First-principles data

Task: estimate the rSCAN result for TiMoCN (P3m1).
Answer: electronic DOS in a window of about ±0.2 eV centered on the Fermi energy 0.344 states/eV per atom

Task: estimate the DFT (PBE) result for HfTaMo2 (P4/mmm).
Answer: electronic DOS in a window of about ±0.2 eV centered on the Fermi energy 1.138 states/eV per atom and average electron speed at the Fermi level 4.907 10⁵ m/s

Task: estimate the DFT (PBE) result for monoclinic CuBe₃ (C2/m, monoclinic) ((010) biaxial strain, ε = -3%).
Answer: electronic DOS in a window of about ±0.2 eV centered on the Fermi energy 0.150 states/eV per atom

Q: What does DFT (PBE) give for trigonal Ag₂AuSb (P3m1, trigonal)?
A: The electronic DOS in a window of about ±0.2 eV centered on the Fermi energy is 0.366 states/eV per atom, the orientationally averaged unscreened plasma frequency is 7.890 eV, the basal-plane Drude plasma energy ħω_p is 8.281 eV, the ħω_p,c is 7.045 eV and the product of resistivity and electron mean free path in the ab plane is 8.952 10⁻¹⁶ Ω m².